DFT results

RPBE-D3//r2SCAN+rVV10 gives ZrCl4 adsorbed on freestanding graphene (molecular adsorbate, areal density 0.77 nm⁻²) (remark: not checked against measurements) an adsorption energy (negative if bound) of -0.42 eV. r2SCAN+rVV10 gives the reaction Si-N + NH3 → Si-NH2 + H-N of one molecule with one Si-N bond in hydrogenated silicon-rich silicon nitride (SRN, a-SiN:H, H atomic fraction 13%) represented by Si52N56H16 (attack at Si bearing 1 H and 3 N, one 1.71 Å bond chosen as representative, leaving N attached to 3 Si with its other bonds 115° and 118° from it) (remark: the glass is a bond-switching model) a calculated gap of the cell at Γ (before the molecule comes) of 2.65 eV and a calculated gap of the cell at Γ (with the molecule beside it, before it reacts) of 2.60 eV. B2GP-PLYP-D3(BJ)//ωB97X-D3(BJ) gives the gas-phase DEA pathway of Ir(C2H4)2 with Ir(C2H4)⁻ as the ionic fragment and C2H4 as the neutral fragment (remark: not checked against measurements; a ground state's spin is unsure) a thermochemical threshold energy at 0 K of 1.85 eV. r2SCAN predicts that an O atom (bonded to 3 In, 1 Ga and 1 Zn; 3.94 Å from the defect) at an O vacancy (charge +2; the missing O was bonded to 1 In, 1 Ga and 2 Zn; nearest metals Zn at 1.9 Å, Ga at 2.1 Å, Zn at 2.5 Å, In at 3.0 Å and Ga at 3.1 Å) in amorphous InGaZnO4 (remark: not checked against measurements; a learned potential made the glass; without the cell's charged background, about 0.2 eV higher per unit of positive charge; with the core hole its sign may differ) has an initial-state O 1s binding-energy shift (relative to its element's mean in the defect-free film) of -0.09 eV and an initial-state O 1s binding-energy shift (relative to the same atom without the defect) of -0.19 eV. PBE0-D3(BJ)//ωB97X-D3(BJ) gives the dissociation of MoH2F2 into MoH2F and F in the gas phase (remark: not checked against measurements; a ground state's spin is unsure) a bond dissociation energy at 0 K of 5.25 eV. scalar-relativistic r2SCAN gives the Fe–Br pair (neutral atoms, isolated) (lowest-energy state found, classical scattering from the repulsive branch, as a function of c.m. collision energy) (remark: not checked against measurements) a momentum-transfer cross section (at 100 eV) of 3.74 Å², a momentum-transfer cross section (at 300 eV) of 2.35 Å², a momentum-transfer cross section (at 1000 eV) of 1.27 Å² and a momentum-transfer cross section (at 3000 eV) of 0.635 Å². r2SCAN+rVV10 gives AlMe2Cl adsorbed on hydroxylated monoclinic HfO2(-111), with 2.3 terminal OH and 2.3 bridging OH per nm² (molecular adsorbate, areal density 0.76 nm⁻²) a deformation energy of the surface of 1.06 eV, a deformation energy of the adsorbate of 0.76 eV, an interaction energy of the deformed adsorbate and surface of -4.27 eV and a nonlocal dispersion term of the adsorption energy of -0.41 eV. r2SCAN+rVV10 gives polar orthorhombic (Pca21) HfO2 with Ce on 6.25% of the cation sites (coherently strained (111) film, +3% biaxial, disorder represented by one Hf30Ce2O64 quasirandom cell, single ferroelectric domain, 1-axis long, 3-axis parallel to the fluorite-referenced polarization) (remark: not checked against measurements) a piezoelectric constant e31 of -3.60 C/m², a piezoelectric constant e32 of -2.15 C/m², a piezoelectric constant e15 of -0.59 C/m² and a piezoelectric constant e24 of 0.65 C/m². PBEsol ΔSCF on r2SCAN+rVV10 geometries predicts that an F atom (bonded to Si of the surface; one of 2 alike) of reacted octafluorocyclobutane (split into C4F6 (with no bond to the surface) and 2 × F (on Si)) on bare Si(100), with buckled dimers (p(2×2)) (coverage 0.85 per nm²) (remark: not checked against measurements; other products may be lower) has a core-level F 1s binding-energy shift (relative to F bonded to C in gaseous C4F8) of -4.32 eV. CCSD(T)//ωB97X-D3(BJ) predicts that dissociative electron attachment to gas-phase TaHCl3 yielding Cl⁻ and TaHCl2 (remark: not checked against measurements) has a thermochemical threshold energy at 0 K of 1.01 eV. HSE06 gives orthorhombic Y2Ni2Sn [Immm] (relaxed using the r2SCAN functional, a the shortest axis and c the longest) a ballistic conductance per area (across the (111) plane) of 0.413 ×10¹⁵ S/m². HSE06-D3(BJ)//r2SCAN+rVV10 with a ωB97M-V cluster correction gives the etch step (*O)2SiF2 + H2O(g) → (*O)SiF2(OH) + *OH (H2O breaking the Si-O back bond; once the site has reacted with 1 HF) on α-cristobalite SiO2(101) with 4.9 F per nm² (1.63 nm² cell) (remark: r2SCAN+rVV10 missed its lab check on barriers; a lower path may exist) an activation barrier (from the adsorbed state) of 1.23 eV, a transition-state energy (relative to the separated reactants) of 1.00 eV, a reverse barrier of 0.99 eV and an overall barrier (largest rise from any state to a later one) of 1.23 eV. ωB97M-V/SMD//B3LYP-D4 gives H3PO4-mediated hydrolytic Si-O cleavage of SiF3-OB(OH)2 (a cluster representing borosilicate glass) in water (3 additional explicit water molecules, 1 M etchant, associative mechanism) (remark: this method missed its lab check) a Gibbs energy of the product complex relative to the separated reactants (25 °C) of 6.5 kJ/mol. rev-vdW-DF2//r2SCAN+rVV10 predicts that the reaction MoO2Cl2 → MoO2Cl* + Cl* on clean TiC(100) surface (surface cell area 1.21 nm²) (remark: not checked against measurements) has a reaction energy (from the separated reactants to the adsorbed products) of -2.31 eV. B2GP-PLYP-D3(BJ)//ωB97X-D3(BJ) predicts that the gas-phase dissociative ionization e⁻ + AlMeBr → AlBr⁺ + CH3 + 2 e⁻ (remark: not checked against measurements) has a thermochemical threshold energy at 0 K of 10.39 eV. PBE0-D3(BJ)//ωB97X-D3(BJ) predicts that the gas-phase dissociative ionization e⁻ + MoFCl5 → MoFCl4 + Cl⁺ + 2 e⁻ (remark: not checked against measurements) has a thermochemical threshold energy at 0 K of 14.31 eV. ωB97M(2)//PBE0-D3(BJ) gives the gas-phase reaction ZnCp2 + H2O → ZnCp(OH) + CpH (remark: not checked against measurements; the barrier from the reactants' complex may be much higher) an activation enthalpy at 298 K (one step, from separated reactants) of 26.5 kJ/mol. rev-vdW-DF2 gives MoO2Cl2 adsorbate on the clean (111) surface of iridium (coverage 0.98 per nm², reacted: split into MoO2Cl (on Ir) and Cl (on Ir), 1 Mo-Cl bond opened) (remark: the same calculation in r2SCAN+rVV10 missed its lab check; other products may be lower) a reactive adsorption energy from the gas (negative if exothermic) of -2.15 eV. HSE06 on r2SCAN+rVV10 geometries gives polar orthorhombic (Pca21) Hf0.5Zr0.5O2 with Ce on 6.25% of the cation sites (clamped to the polar phase's (111) plane at 0% biaxial strain, in its own lowest orientation, one quasi-random Hf15Zr15Ce2O64 cell) (remark: not checked against measurements) a calculated band gap (counting any defect levels) of 3.99 eV. PBE0-D3(BJ) predicts that the gas-phase reaction ZrH(NMe2)3 → ZrH(NMe2)2 + NMe2 (remark: not checked against measurements) has a bond dissociation enthalpy at 298 K of 366.6 kJ/mol and a reaction entropy at 298 K and 1 bar of 194 J/(mol K). r2SCAN+rVV10 gives SiMe3(NMe2) adsorbed on bare TiN(100) (coverage 0.86 per nm², intact) a deformation energy of the surface of 0.09 eV, a deformation energy of the adsorbate of 0.29 eV, an interaction energy of the deformed adsorbate and surface of -1.59 eV and a nonlocal dispersion term of the adsorption energy of -0.67 eV. r2SCAN+rVV10 with PBEsol's Born charges and ε∞ gives RP-structured Sr3Ti2O7 ((001) film at -3% biaxial strain, space group Ccce, the ideal Ruddlesden-Popper cell's axes a ≤ b, single domain at 0 K and fixed strain) (remark: this method missed its lab check) a mean static permittivity of 49.0, a static permittivity normal to the film of 38.6, a static permittivity along a of 54.2, a static permittivity along b of 54.2 and a static permittivity along c of 38.6. PBE0-D3(BJ)//ωB97X-D3(BJ) predicts that electron-impact ion-pair formation from gas-phase Au(OH) giving Au⁺ + OH⁻ (remark: not checked against measurements) has a thermochemical threshold energy at 0 K of 9.95 eV. B2GP-PLYP-D3(BJ)//ωB97X-D3(BJ) predicts that the polar dissociation of an isolated CHFClI molecule to CFClI⁺ and H⁻ by electron impact (remark: not checked against measurements) has a thermochemical threshold energy at 0 K of 11.31 eV. LDA gives polar orthorhombic ZrO2 (space group Pca2₁) ((011) film, biaxial in-plane strain of 0%) (remark: not checked against measurements) a mean static permittivity (at fixed strain) of 24.5, a static permittivity normal to the film (at fixed strain) of 26.2, a mean optical permittivity of 5.50, a static permittivity along the long axis a (at fixed strain) of 21.3, a static permittivity along b (at fixed strain) of 26.8 and a static permittivity along the polar axis c (at fixed strain) of 25.5. r2SCAN-D4//ωB97X-D3(BJ) predicts that the appearance of O⁺ from gaseous SbO2F under electron impact (co-products: SbOF + 2 e⁻) (remark: not checked against measurements) has a thermochemical threshold energy at 0 K of 15.92 eV. r2SCAN+rVV10 gives the reaction MoCl5 → MoCl4* + Cl* at a full inhibitor layer of 1,2,4-triazole (bound by triazole + OH* → C2H2N3* + H2O; 2.7 per nm²) on amorphous Al2O3 surface bearing 7.2 OH groups per nm² (surface cell area 1.11 nm²) (remark: not checked against measurements; from a constrained structure, not a true saddle; one patch of a glass that a learned potential made; the slab has a lower form; the top may be a constrained point on the way into the layer) a transition-state energy (relative to the separated reactants) of -0.74 eV, an activation barrier (from the adsorbed state) of 0.97 eV and a shift of the transition-state energy by the inhibitor (inhibited less uninhibited surface, each at its best site) of 1.02 eV. ωB97M-V//PBE0-D3(BJ) predicts that the gas-phase reaction Ni(MeCp)2 + HF → Ni(MeCp)F + MeCpH (remark: not checked against measurements; the barrier from the reactants' complex may be much higher) has an activation enthalpy at 298 K (one step, from separated reactants) of 56.1 kJ/mol, a Gibbs energy of activation at 298 K and 1 bar (one step, from separated reactants) of 96 kJ/mol, a Gibbs energy of activation at 500 K and 1 bar (one step, from separated reactants) of 125 kJ/mol and a Gibbs energy of activation at 700 K and 1 bar (one step, from separated reactants) of 154 kJ/mol. ωB97M-V//ωB97X-D3(BJ) predicts that the gas-phase dissociation SbH2(NMe2)⁻ → SbH(NMe2) + H⁻ (remark: not checked against measurements; the ion is at best metastable) has a dissociation energy at 0 K of 1.65 eV. r2SCAN gives an O atom (bonded to 3 In at 2.10 to 2.24 Å) in amorphous multicomponent oxide with In, Ga and Zn cations in a mole ratio of 3:1:2 (quenched structure 1, no defects) (remark: such values missed their lab check; a learned potential made the glass) a quadrupole coupling C_Q of ¹⁷O of 4.75 MHz and a field-gradient asymmetry η of 0.46. scalar-relativistic PBE0 gives the Rb–Re pair (neutral atoms, isolated) (head-on approach along the lowest potential curve found, at the stated c.m. energy) (remark: not checked against measurements) a distance of closest approach (at 300 eV) of 0.941 Å, a distance of closest approach (at 1000 eV) of 0.694 Å and a distance of closest approach (at 3000 eV) of 0.512 Å. r2SCAN predicts that C in an interstitial position in cubic CoAl [Pm-3m] (lowest-energy site, C coordinated by 2 Co and 4 Al) (remark: run without spin, though r2SCAN would give the crystal moments) has a vibrational energy ħω of C in the fixed host (lowest of three modes) of 65 meV, a vibrational energy ħω of C in the fixed host (middle of three modes) of 65 meV and a vibrational energy ħω of C in the fixed host (highest of three modes) of 129 meV.